Computed values

optB86b-vdW predicts that a (100)-oriented surface of MgZrN2 (Pnma, No. 62) (9.6 Å film) has an electron affinity of 2.65 eV. DFT-r2SCAN predicts that the (001) surface of BiGaO3 (Pnma) (10.8 Å film) (remark: doubtful: the cells may differ in a second way, such as a distortion that only some of them made, so their differences needn't come from the stated change) has an electron affinity of 2.13 eV.